Simulation summary

| formula | symmetry | system | theory | remark | square-wire resistivity at 295 K and 5 nm linewidth [μΩ·cm] | square-wire resistivity at 295 K and 10 nm linewidth [μΩ·cm] | square-wire resistivity at 295 K and 20 nm linewidth [μΩ·cm] |
|---|---|---|---|---|---|---|---|
| YRh<sub>2</sub>Si<sub>2</sub> | I4/mmm | (001) single crystal, transport along [100], fully diffuse surface scattering (p = 0) | r²SCAN + a Boltzmann size-effect model | not checked against measurements; its bulk resistivity comes from a calculation that missed its lab check | 70.5 | 48.4 | 36.7 |